formula	space group	theory	result
Mn3Fe4V6O24 (manganese iron vanadium oxide)	P-1, no. 2	r²SCAN+U	ρ 3.80 g cm⁻³; ΔE vs. competing phases -3 meV atom⁻¹
Ruddlesden–Popper Zr2Ba3O7	-	r²SCAN+rVV10	ρ 6.14 g cm⁻³; ΔE vs. competing phases -1 meV atom⁻¹; crystal binding energy relative to isolated atoms 6.76 eV per atom
AgBSe2	I-42d	r²SCAN+rVV10	ρ 6.10 g cm⁻³; ΔE vs. competing phases 45 meV atom⁻¹; crystal binding energy relative to isolated atoms 3.85 eV per atom
Mg2ZnS3 (magnesium zinc sulfide)	Cc, no. 9	r²SCAN+rVV10	ρ 2.72 g cm⁻³; ΔE vs. competing phases 48 meV atom⁻¹; crystal binding energy relative to isolated atoms 3.82 eV per atom
Th2C2As	C2/m	r2SCAN	ρ 9.28 g cm⁻³; ΔE vs. competing phases 9 meV atom⁻¹; crystal binding energy relative to isolated atoms 6.91 eV per atom; D(EF) 0.31 per eV per atom
Cu-Ag compound Cu7Ag	Fm-3m, no. 225	r2SCAN	ρ 9.38 g cm⁻³; ΔE vs. competing phases 71 meV atom⁻¹; crystal binding energy relative to isolated atoms 3.70 eV per atom; D(EF) 0.28 per eV per atom
MgLi2GeO4	Pmn21, no. 31	r2SCAN	ρ 3.38 g cm⁻³; ΔE vs. competing phases -14 meV atom⁻¹; crystal binding energy relative to isolated atoms 4.87 eV per atom
Ca-Ag-In compound Ca3Ag2In9	Immm, no. 71	r2SCAN	ρ 6.51 g cm⁻³; ΔE vs. competing phases 18 meV atom⁻¹; crystal binding energy relative to isolated atoms 2.79 eV per atom; D(EF) 0.23 per eV per atom
HfTa2N (hafnium tantalum nitride)	P4/nmm, no. 129	r2SCAN	ρ 15.27 g cm⁻³; ΔE vs. competing phases 57 meV atom⁻¹; crystal binding energy relative to isolated atoms 7.67 eV per atom; D(EF) 0.57 per eV per atom
InSbTe	Pnma, no. 62	r²SCAN+rVV10	ρ 6.03 g cm⁻³; ΔE vs. competing phases -5 meV atom⁻¹; crystal binding energy relative to isolated atoms 2.95 eV per atom
Pd-Ag-Bi compound Pd3AgBi	P21/m, no. 11	r2SCAN	ρ 12.20 g cm⁻³; ΔE vs. competing phases 24 meV atom⁻¹; crystal binding energy relative to isolated atoms 3.67 eV per atom; D(EF) 0.43 per eV per atom
PdVO3	P-1	r²SCAN+U	ρ 5.95 g cm⁻³; ΔE vs. competing phases 109 meV atom⁻¹
Mg-Ir-Be compound MgIr2Be2	P4/mbm, no. 127	r2SCAN	ρ 12.07 g cm⁻³; ΔE vs. competing phases -55 meV atom⁻¹; crystal binding energy relative to isolated atoms 5.29 eV per atom; D(EF) 0.19 per eV per atom
CdBiO2Br	I4mm, no. 107	r²SCAN+D4	ρ 7.62 g cm⁻³; ΔE vs. competing phases 50 meV atom⁻¹
Sc2TlP (scandium thallium phosphide)	R-3m, no. 166	HSE06	ρ 6.15 g cm⁻³; ΔE vs. competing phases -16 meV atom⁻¹
Mn2FeSn3	Cmmm	r2SCAN	ρ 7.45 g cm⁻³; ΔE vs. competing phases 21 meV atom⁻¹; crystal binding energy relative to isolated atoms 3.48 eV per atom; D(EF) 0.38 per eV per atom